Calculated properties

LaGeSi (space group Imma) by r2SCAN -> magnetization M 0.00 μ_B/atom
AuLi6 (space group Cmcm, No. 63) by r2SCAN -> magnetization M 0.00 μ_B/atom
Lu2Se (space group P63/mmc) by PBEsol (remark: the magnetic order is undecided) -> magnetization M 0.30 μ_B/atom
phoenicochroite (CrO5Pb2) by r2SCAN -> magnetization M 0.00 μ_B/atom